DFT results

r2SCAN meta-GGA predicts that CaLaPd2As2 (P-3m1, #164) (+3.6% uniaxial strain along [11-20], other dimensions held) has a lowest q = 0 optical phonon frequency ν_opt (minus sign if imaginary) of 61.91 cm^-1. PET-OMat-S+D3(BJ) (machine-learned potential) gives CH3Cl (Cmc21, #36) (at 1.5 GPa) a lowest q = 0 optical phonon frequency ν_opt (minus sign if imaginary) of 75.53 cm^-1. SevenNet-l3i5 (machine-learned potential) predicts that Au2Pd2SnSb (I4mm, #107) has a lowest q = 0 optical phonon frequency ν_opt (minus sign if imaginary) of 44.58 cm^-1. PET-MAD-S 1.6 (machine-learned potential) predicts that GaAl2B2N5 (Cm, #8) (+5.4% shear strain between [001] and [010]) has a lowest q = 0 optical phonon frequency ν_opt (minus sign if imaginary) of 178.6 cm^-1. GGA-PBEsol gives Mg2SnO4 (Cmc21, #36) a lowest q = 0 optical phonon frequency ν_opt (minus sign if imaginary) of -27.06 cm^-1, a one-third of the trace of the high-frequency dielectric tensor of 3.881 and a mean long-wavelength refractive index of 1.970. SOGGA predicts that BaAu2Sn2 (I4/mmm, #139) has a lowest q = 0 optical phonon frequency ν_opt (minus sign if imaginary) of 46.88 cm^-1. GGA-PBEsol predicts that Hf2CB (I41/amd, #141) has a lowest q = 0 optical phonon frequency ν_opt (minus sign if imaginary) of 142.2 cm^-1, an e-ph resistivity at 300 K (I ∥ ab) of 6.883 μΩ·cm, a phonon resistivity ρph parallel to c at T = 300 K of 12.90 μΩ·cm, an electron-phonon interaction constant lambda of 0.268 and a conduction-electron mean free path at 300 K of 14.84 nm. PET-OMat-S (machine-learned potential) gives Pb5Sn3Se8 (R-3m) (on the lattice of Cd5Sn3Se8) a lowest q = 0 optical phonon frequency ν_opt (minus sign if imaginary) of 33.38 cm^-1. CHGNet 0.3.0 (machine-learned potential) predicts that Cr2Mn (Cmcm, #63) has a lowest q = 0 optical phonon frequency ν_opt (minus sign if imaginary) of -25.54 cm^-1. r2SCAN meta-GGA predicts that ScGaSb2S6 (Pm, #6) (remark: doubtful: it relaxed to a cell whose proportions differ from the given one's by over 8%) has a lowest q = 0 optical phonon frequency ν_opt (minus sign if imaginary) of 43.71 cm^-1, a one-third of the trace of the high-frequency dielectric tensor of 6.926 and a mean long-wavelength refractive index of 2.632. GGA-PBEsol gives Cd2Hg2SeS2Te (Pm, #6) (-1% uniaxial strain along [010]) a lowest q = 0 optical phonon frequency ν_opt (minus sign if imaginary) of 16.08 cm^-1. r2SCAN+D3(BJ) predicts that BiSeBr (P63mc, #186) (+2.25% biaxial strain in the (0001) plane, other dimensions held) has a lowest q = 0 optical phonon frequency ν_opt (minus sign if imaginary) of 15.92 cm^-1. DFT-LDA predicts that alpha-cristobalite GeO2 (P41212, #92) has a lowest q = 0 optical phonon frequency ν_opt (minus sign if imaginary) of 77.20 cm^-1. PET-OMat-S (machine-learned potential) gives MoPt3 (Pmmm, #47) a lowest q = 0 optical phonon frequency ν_opt (minus sign if imaginary) of 85.25 cm^-1. GGA-PBEsol gives Cs2NaRhCl6 (Fm-3m) a lowest q = 0 optical phonon frequency ν_opt (minus sign if imaginary) of 50.88 cm^-1 and a double refraction (ne − no) of 0.000. GGA-PBEsol gives Na2TlNbO4 (I-42m, #121) (-2% biaxial strain in the (001) plane) a lowest q = 0 optical phonon frequency ν_opt (minus sign if imaginary) of 24.16 cm^-1, a one-third of the trace of the high-frequency dielectric tensor of 3.907, a mean long-wavelength refractive index of 1.977 and a double refraction (ne − no) of -0.074.